DFT results

With PET-OMat-S (machine-learned potential), we obtain for Mg3Mn3Se4Te2 in P3m1, no. 156 (remark: not the ground state) a ΔHf of -0.71 eV per atom.
Calculations on WRh7 in Fm-3m, no. 225 with PET-MAD-S 1.6 (machine-learned potential) yield a lowest zone-centre optic mode frequency (negative when imaginary) of 63.86 cm-1.
Calculations on GaAl3B2As6 in P3m1 with PET-OMAD-S (machine-learned potential) yield an incompressibility of 80 GPa.
With MACE-MPA-0 (machine-learned potential), we obtain for ordered Sc0.25In0.5Al0.25N in Cmmm, no. 65 (under 1.5 GPa) a cell volume per atom of 11.4 Å3/atom.
Calculations on MgNi2Al in P4/mmm, no. 123 (+1.5% uniaxial strain parallel to [110]) with AM05 (remark: without LO-TO splitting) yield a highest phonon wavenumber at q = 0 (without LO–TO splitting) of 332 cm-1.
Calculations on RbCaSbI6 in P312 with optB86b-vdW yield a cell volume per atom of 46.0 Å3/atom.
Calculations on YAlO2S in P4mm, no. 99 (lattice fixed to that of BiAlO2S) with HSE06 yield a lowest zone-centre optic mode frequency (negative when imaginary) of 186.0 cm-1.
Calculations on BaLa2Ru in R3m, no. 160 with PBEsol (remark: without LO-TO splitting) yield a highest phonon wavenumber at q = 0 (without LO–TO splitting) of 135 cm-1.
Calculations on La2InFeO6 in R-3 with SevenNet-0+D3(BJ) (machine-learned potential) (remark: not the ground state) yield an elastic stiffness constant C11 of 229.0 GPa, an elastic stiffness constant C12 of 154.5 GPa, an elastic stiffness constant C13 of 90.78 GPa, an elastic stiffness constant C33 of 213.0 GPa and an elastic stiffness constant C44 of 18.88 GPa.
Calculations on ordered Cd0.75Zn0.25O in P-43m, no. 215 (+1% (110) biaxial strain) with r2SCAN (remark: without LO-TO splitting) yield a highest phonon wavenumber at q = 0 (without LO–TO splitting) of 501 cm-1.
Calculations on TeSO4 in Ima2, no. 46 with HSE06 yield a unit cell dimension a of 6.569 Å, a cell parameter along the b axis of 12.39 Å, a crystallographic density Dx of 4.003 g cm⁻³, an average nearest-neighbor distance of 1.650 Å and an average distance from S to its 3 nearest neighbors of 1.540 Å.
Calculations on KBaAs in P63/mmc, no. 194 with PBEsol yield an electron effective mass m* of 0.30 m₀.
Calculations on Ge7C in Amm2, no. 38 with GFN1-xTB (tight binding) yield a cell volume per atom of 21.5 Å3/atom.
Calculations on ordered TiSi0.5Ge0.5 in Amm2, no. 38 with PET-OMAD-S (machine-learned potential) (remark: without LO-TO splitting) yield a highest phonon wavenumber at q = 0 (without LO–TO splitting) of 393 cm-1.
Calculations on PtZn2Si in P63/mmc, no. 194 with PET-OMat-S (machine-learned potential) yield a lowest zone-centre optic mode frequency (negative when imaginary) of 48.15 cm-1.
Calculations on Hf2Ti2O in P4/mmm, no. 123 (+2% strain along the [110] axis, no transverse cell relaxation) with PBEsol yield a lowest zone-centre optic mode frequency (negative when imaginary) of 126.5 cm-1.
With HSE06, we obtain for HfTiRuPtSb2 in Cc, no. 9 a crystallographic density Dx of 10.63 g cm⁻³, an average nearest-neighbor distance of 2.648 Å, a unit cell dimension a of 8.792 Å, a cell parameter along the b axis of 8.789 Å, a c-axis lattice parameter of 7.585 Å and a conventional-cell β of 125.2 deg.
Calculations on ordered Sc2CS0.5Se0.5 in P-6m2, no. 187 with PET-OMAD-S (machine-learned potential) yield a cell volume per atom of 15.4 Å3/atom.
Calculations on LaAu2ZnGe in I-4m2, no. 119 with r2SCAN yield a cell volume per atom of 21.0 Å3/atom.
Calculations on Ge4S6SeTe in R3m with r2SCAN yield a cell volume per atom of 21.3 Å3/atom.
With HSE06, we obtain for NaBrF2 in P63/mmc (-0.5% uniaxial strain along [0001]) a calculated band-gap energy of 3.21 eV.
Calculations on Na2CuSbS4 in I-42m, no. 121 with PET-OMAD-S (machine-learned potential) yield a ΔHf of -0.53 eV per atom.
Calculations on SrMgAgAl2 in Imm2, no. 44 with PBEsol yield a polycrystalline P-wave velocity of 4.743 km/s, a polycrystalline transverse sound velocity of 2.588 km/s and a Debye temperature from elastic constants of 303.0 K.
With r2SCAN, we obtain for SnHgS2 in R3m, no. 160 a crystallographic density Dx of 5.983 g cm⁻³, an average nearest-neighbor distance of 2.614 Å, a unit cell dimension a of 4.062 Å, a c-axis lattice parameter of 22.34 Å and a mean distance d_avg of the 5 nearest atoms from the Sn site of 2.977 Å.
Calculations on ordered In0.2Ga0.2Al0.6As in R3m, no. 160 (lattice fixed to that of InGaAl3P5) with HSE06 yield a calculated direct band gap of 1.761 eV.
Calculations on AgAuCuSbTe4 in P222, no. 16 with HSE06 yield a ΔHf of 0.02 eV per atom.
Calculations on ordered In0.75Al0.25P0.75Sb0.25 in Pmm2, no. 25 with PBEsol yield a calculated band-gap energy of 0.46 eV.
Calculations on CsLiMnTe2 in I-4m2, no. 119 with HSE06 (remark: not the ground state; without LO-TO splitting) yield a highest phonon wavenumber at q = 0 (without LO–TO splitting) of 305 cm-1.
With OFR2, we obtain for Ca3AuAl3Si2 in P-62m (on the lattice of Ca3NiAl3Si2) a calculated band-gap energy of 0.00 eV.
Calculations on ordered Na0.5Li0.5NiO2 in P-1, no. 2 with LDA+U+SOC yield a largest local spin magnetic moment μ_spin of 1.013 μ_B and a largest magnitude of the atomic orbital moment μL of 0.110 μ_B.
With HSE06, we obtain for ordered Hg0.25Zn0.5Cd0.25S0.25Se0.75 in Cm, no. 8 a crystallographic density Dx of 5.888 g cm⁻³, an average nearest-neighbor distance of 2.472 Å, a unit cell dimension a of 13.76 Å, a cell parameter along the b axis of 4.116 Å, a c-axis lattice parameter of 7.203 Å and a conventional-cell β of 99.83 deg.
Calculations on HgZn4Se2Te3 in R3m with Hartree-Fock yield a cell volume per atom of 30.4 Å3/atom.